Simulation summary

formula; space group; method; average volume per atom [Å³/atom]
HfNbCSn; P-6m2; rev-vdW-DF2; 16.4